* Cs$_{16}$Li$_{16}$Co$_7$O$_{28}$(PO$_4$) (P1, No. 1): r²SCAN+U (remark: the magnetic order is undecided) net spin moment 0.06 μB per atom
* Y$_2$MgGeO$_6$ (P2$_1$/c, No. 14): DFT (r2SCAN) E$_f$ -3.14 eV/atom
* ScPSe (Pnma): DFT (r2SCAN) volume per atom 18.4 Å^3/atom
* baddeleyite-type TaON: hybrid DFT (HSE06) calculated bandgap energy 3.14 eV; vs measured: band gap 2.5 eV